Calculated properties

- amorphous InGaZnO4 of low density (5.53 g/cm³), In atom (bonded to 5 O; 3.87 Å from the defect) at an O vacancy holding one H (charge +1; as H on metal; the missing O was bonded to 2 In and 1 Ga; nearest metals In at 2.0 Å, In at 2.2 Å, Ga at 2.9 Å, Ga at 3.1 Å and Zn at 3.2 Å): r2SCAN meta-GGA (remark: such values missed their lab check, which had only other elements; a learned potential made the glass) ¹¹⁵In NQCC (C_Q) -230 MHz, η_Q 0.69